DFT results

formula  symmetry  system  theory  remark  A_iso(⁴³Ca) [MHz]  anisotropic ⁴³Ca hyperfine constant b (A∥ = a + 2b) [MHz]
wurtzite GaN  P63mc  defect pair of Al replacing Ga and Ca replacing Ga (Al_Ga–Ca_Ga), charge +1, spin 1, about C1 symmetry, nucleus: Ca with 4 N at 2.19 to 2.27 Å, part of the defect, 2.27 Å from the atom with the most spin  hybrid DFT (HSE06)  the isotropic part lacks core polarization  -17.2  2.98
cubic Y2O3  -  defect pair of Al replacing Y and Ca replacing Y (Al_Y–Ca_Y), charge 0, spin 1/2, on the Y site with 6 O at a mean 2.28 Å and the Y site with 6 O at a mean 2.28 Å, about C1 symmetry, nucleus: Ca with 6 O at 2.33 to 2.55 Å, part of the defect, 2.37 Å from the atom with the most spin  PBEsol on HSE06 geometries  a lower, rearranged state exists; the isotropic part lacks core polarization  2.08  -0.14
rutile SnO2  P42/mnm  Ca on Sn's site, charge 0, spin 1, about C2v symmetry, nucleus: Ca with 6 O at 2.17 to 2.38 Å, part of the defect, 2.38 Å from the atom with the most spin  DD-PBE0 on HSE06 geometries  the isotropic part lacks core polarization  2.31  0.08
alpha-Al2O3  R-3c  Ca on Al's site next to interstitial Cu, charge +1, spin 1/2, about C1 symmetry, nucleus: Ca with 6 O at 2.06 to 2.31 Å, part of the defect, 3.86 Å from the atom with the most spin  DD-PBE0 on HSE06 geometries  the isotropic part lacks core polarization  -0.82  -0.30
monoclinic Ga2O3  -  defect pair of Ca replacing Ga and an O vacancy (Ca_Ga–V_O), charge 0, spin 1/2, on the O site with 3 Ga at a mean 1.91 Å and the Ga site with 6 O at a mean 2.00 Å, about C1 symmetry, nucleus: Ca with 5 O at 2.14 to 2.31 Å, part of the defect, 3.21 Å from the atom with the most spin  PBEsol on HSE06 geometries  this charge is never the stable one; the isotropic part lacks core polarization  -26.0  -2.51
2H-AlN  -  defect pair of Ca replacing Al and Hf replacing Al (Ca_Al–Hf_Al), charge +1, spin 1/2, about C1 symmetry, nucleus: Ca with 5 N at 2.16 to 2.76 Å, part of the defect, 2.19 Å from the atom with the most spin  DD-PBE0 on HSE06 geometries  the isotropic part lacks core polarization  -17.5  -8.95